Computed values

- glassy InGaZnO₄, O atom (bonded to 2 In and 1 Ga; 3.93 Å from the defect) at interstitial H (charge -1; as H on metal; nearest metals Zn at 1.6 Å, Zn at 1.7 Å, In at 3.2 Å, In at 3.2 Å and Ga at 3.3 Å): HSE06 on r2SCAN geometries (remark: such values missed their lab check; a learned potential made the glass; usually not the lowest form at this charge) C_Q(¹⁷O) 4.49 MHz